crystal & theory & interface energy [J/m²] \\
\hline
AuGa2 contact to 3C-SiC(001) & r2SCAN & 1.43 \\
Ir2Si contact to 6H-SiC(000-1) & r2SCAN & 1.10 \\
Mg2La on InGaP2(001) & r2SCAN & -1.52 \\
TaPd3 contact to diamond(001) & r2SCAN & 4.33 \\
Zr2Rh contact to SiGe(001) & r2SCAN & -0.52 \\
PdBi2 contact to β-Ga2O3(100) & r2SCAN & 0.96 \\
Ho contact to 6H-SiC(0001) & r2SCAN & 0.21 \\
ScPt3 contact to 6H-SiC(000-1) & r2SCAN & 1.31 \\
TaSi2 contact to Si(001), with interfacial Be & r2SCAN & 1.57 \\
V3Pt on InAlAs2(001) & r2SCAN & 1.10 \\
HfNi2Ga contact to Si(001) & r2SCAN & 0.35 \\
AuCu3 contact to ZnO(000-1) & r2SCAN & 1.05 \\
V3Pd contact to 3C-SiC(001) & r2SCAN & 1.70 \\
LaRh3 on AlN(0001) & r2SCAN & 1.66 \\
HfW2 contact to InAlAs2(110) & r2SCAN & 0.78 \\
Ca5Si3 contact to Si(110), with interfacial In & r2SCAN & 0.48 \\